DFT results

formula; symmetry; functional; result
Ag2BiGaTe4; I-4; DFT-LDA; wavenumber of the lowest-lying optical phonon at the Brillouin zone centre (negative if imaginary) 20.37 1/cm
SrCaIn4O8; F-43m; MACE-MPA-0 (machine-learned potential); formation enthalpy -2.13 eV atom⁻¹
Ga2AlP2As; Imm2; mTASK; directionally averaged hole effective mass (harmonic mean) 0.267 m_0
AgLi2LaP2; P-3m1; PET-OMat-S+D3(BJ) (machine-learned potential); "C44 29.43 GPa; Poisson's ratio (Hill) 0.360; longitudinal sound velocity vl (polycrystalline) 4.453 km s⁻¹; shear sound speed (polycrystalline) 2.083 km s⁻¹; Debye temperature from elastic constants 270.1 K"